Computed values

Within PBEsol ΔSCF on r²SCAN+rVV10 geometries, an In atom (bonded to 4 Mo of the surface) of reacted InCl3 (split into In (on Mo) and 3 × Cl (on Mo)) on adsorbate-free Mo(110) (areal coverage of 0.89 per square nanometer) (remark: not checked against measurements; other products may be lower) is found to have an EB(In 3d5/2) + Φ(adsorbate-free surface) − EB(In 3d5/2 of In bonded to 3 Cl in gas-phase InCl3) of -5.08 eV.

Within PBEsol ΔSCF on r²SCAN+rVV10 geometries, a surface In atom (bonded to 3 P, and to O of the adsorbate; 0.5 Å below the adsorbate-free surface's top heavy atom; one of 2 alike) beside the adsorbed product of the step MoO2Cl2 → MoO2Cl* + Cl* on clean (110)-oriented InP surface (areal coverage of 0.68 per square nanometer) (remark: its lab check passed, but had no case like this; the product may have lower forms) is found to have an In 3d5/2 chemical shift referenced to the substrate's own In 3d5/2 line of 0.04 eV.

Within HSE06 ΔSCF on r²SCAN+rVV10 geometries, a surface In atom (bonded to 4 O, and to 2 F of the adsorbate; 1.3 Å below the adsorbate-free surface's top heavy atom) beside reacted MoF6 (turned into F6MoO (with O from the slab, on In and Zn)) on amorphous InGaZnO4 bearing 6.9 OH groups per square nanometer (areal coverage of 0.86 per square nanometer) (remark: its lab check passed, but had no case like this; one small patch, and a learned potential made the glass; the surface is metastable, as it has a lower form; other products may be lower) is found to have an In 3d5/2 chemical shift referenced to the substrate's own In 3d5/2 line of 0.94 eV.

Within HSE06 ΔSCF on r²SCAN+rVV10 geometries, a surface In atom (bonded to 6 O; 1.1 Å below the surface's top heavy atom; one of 3 alike) of bare (111) surface of cubic bixbyite In2O3 is found to have an In 3d5/2 chemical shift referenced to the substrate's own In 3d5/2 line of -0.20 eV.

Within r²SCAN ΔSCF on r²SCAN+rVV10 geometries, an In atom (in C2H6In; bonded to 2 C, and to Cl of the surface) of reacted InMe3 (split into C2H6ClIn (with Cl from the slab, with no bond to the surface) and CH3 (on Si)) on chlorine-passivated Si(111) surface with one Cl per outermost Si atom (areal coverage of 0.87 per square nanometer) (remark: not checked against measurements; other products may be lower) is found to have an In 3d5/2 chemical shift with respect to In bonded to 3 C in trimethylindium (TMI) vapor of -0.29 eV, an initial-state part of the In 3d5/2 shift (relative to In bonded to 3 C in gaseous InMe3) of 0.89 eV and a final-state (screening) part of the In 3d5/2 shift (relative to In bonded to 3 C in gaseous InMe3) of -1.18 eV.

Within PBEsol ΔSCF on r²SCAN+rVV10 geometries, an In atom (bonded to 3 C, and to O of the surface) of intact adsorbed InMe3 on bare monoclinic HfO2(-111) (coverage 0.76 per nm²) (remark: not checked against measurements) is found to have an In 3d5/2 chemical shift with respect to In bonded to 3 C in trimethylindium (TMI) vapor of -1.42 eV.

An In atom (bonded to 3 C, and to O of the surface) of intact adsorbed InMe3 on silanol-terminated SiO2 (α-cristobalite, (101) face) with 4.9 single ≡Si–OH sites per nm² (areal coverage of 0.61 per square nanometer) was studied in r²SCAN ΔSCF on r²SCAN+rVV10 geometries (remark: not checked against measurements), where its In 3d5/2 chemical shift with respect to In bonded to 3 C in trimethylindium (TMI) vapor equals -1.01 eV, its initial-state part of the In 3d5/2 shift (relative to In bonded to 3 C in gaseous InMe3) equals -0.26 eV and its final-state (screening) part of the In 3d5/2 shift (relative to In bonded to 3 C in gaseous InMe3) equals -0.75 eV.

An In atom (in C2H6In; bonded to 2 C, and to Ge of the surface) of reacted InMe3 (split into C2H6In (on Ge) and CH3 (on Ge)) on pristine p(2×2)-reconstructed Ge(100) with buckled dimers (areal coverage of 0.78 per square nanometer) was studied in r²SCAN ΔSCF on r²SCAN+rVV10 geometries (remark: not checked against measurements; other products may be lower), where its In 3d5/2 chemical shift with respect to In bonded to 3 C in trimethylindium (TMI) vapor equals -1.23 eV, its initial-state part of the In 3d5/2 shift (relative to In bonded to 3 C in gaseous InMe3) equals 1.11 eV and its final-state (screening) part of the In 3d5/2 shift (relative to In bonded to 3 C in gaseous InMe3) equals -2.34 eV.

An In atom (bonded to 3 C, and to N of the surface) of intact adsorbed InMe3 on β-Si3N4(0001) with 6.0 NH2 and 6.0 NH per nm² (coverage 0.67 per nm²) was studied in HSE06 ΔSCF on r²SCAN+rVV10 geometries (remark: not checked against measurements), where its In 3d5/2 chemical shift with respect to In bonded to 3 C in trimethylindium (TMI) vapor equals -2.85 eV.

An In atom (bonded to 3 C, and to 3 Cu of the surface) of intact adsorbed InMe3 on adsorbate-free Cu(111) (areal coverage of 1.14 per square nanometer) was studied in r²SCAN ΔSCF on r²SCAN+rVV10 geometries (remark: not checked against measurements; at best metastable, as a reacted form is lower), where its core-level In 3d5/2 binding-energy shift (relative to In bonded to 3 C in gaseous InMe3, after adding the adsorbate-free surface's work function) equals -2.61 eV, its initial-state part of the In 3d5/2 shift (relative to In bonded to 3 C in gaseous InMe3, after adding the adsorbate-free surface's work function) equals 0.14 eV and its final-state (screening) part of the In 3d5/2 shift (relative to In bonded to 3 C in gaseous InMe3, after adding the adsorbate-free surface's work function) equals -2.75 eV.

An In atom (bonded to 3 Br) of gaseous indium tribromide (InBr3) (single molecule in vacuum) was studied in HSE06 ΔSCF on r²SCAN+rVV10 geometries (remark: its lab check passed, but lacked some of these elements), where its In 3d5/2 chemical shift with respect to In bonded to 3 C in trimethylindium (TMI) vapor equals 2.47 eV.

An In atom (bonded to 3 C, and to N of the surface) of intact adsorbed InMe3 on bare TiN(100) (coverage 0.86 per nm²) was studied in PBEsol ΔSCF on r²SCAN+rVV10 geometries (remark: not checked against measurements; the hole is probably overscreened in this small cell), where its core-level In 3d5/2 binding-energy shift (relative to In bonded to 3 C in gaseous InMe3, after adding the adsorbate-free surface's work function) equals -2.74 eV.

A surface In atom (bonded to 3 As; 0.7 Å below the surface's top heavy atom; one of 3 alike) of clean (110)-oriented In0.5Ga0.5As surface was studied in HSE06 ΔSCF on r²SCAN+rVV10 geometries (remark: its lab check passed, but had no case like this; the alloy is an ordered stand-in), where its In 3d5/2 chemical shift referenced to the substrate's own In 3d5/2 line equals 0.37 eV.

Within PBEsol ΔSCF on r²SCAN+rVV10 geometries, an In atom (in Cl2In; bonded to 2 Cl, and to Co and 2 Si of the surface) of reacted InCl3 (split into Cl2In (on Co and Si) and Cl (on Co and Si)) on bare CoSi2(111), ending in a Si-Co-Si trilayer (coverage 0.91 per nm²) (remark: not checked against measurements; other products may be lower) is found to have an EB(In 3d5/2) + Φ(adsorbate-free surface) − EB(In 3d5/2 of In bonded to 3 Cl in gas-phase InCl3) of -3.41 eV.

Within r²SCAN ΔSCF on r²SCAN+rVV10 geometries, an In atom (bonded to 3 C, and to Al and 2 Ru of the surface) of intact adsorbed InMe3 on bare RuAl(110) (coverage 1.00 per nm²) (remark: not checked against measurements; at best metastable, as a reacted form is lower) is found to have a core-level In 3d5/2 binding-energy shift (relative to In bonded to 3 C in gaseous InMe3, after adding the adsorbate-free surface's work function) of -2.15 eV, an initial-state part of the In 3d5/2 shift (relative to In bonded to 3 C in gaseous InMe3, after adding the adsorbate-free surface's work function) of 0.61 eV and a final-state (screening) part of the In 3d5/2 shift (relative to In bonded to 3 C in gaseous InMe3, after adding the adsorbate-free surface's work function) of -2.76 eV.